DFT results

symmetric [1-10] tilt grain boundary on the (112) plane of C11b MoSi2 containing Mn in place of Mo, 1.22 solute atoms per nm²
functional: r²SCAN
min. Mn-Si interatomic distance, d_min: 2.37 Å
Bader charge on the manganese solute: 0.20 e
change in grain boundary normal expansion with respect to the clean boundary: -0.02 Å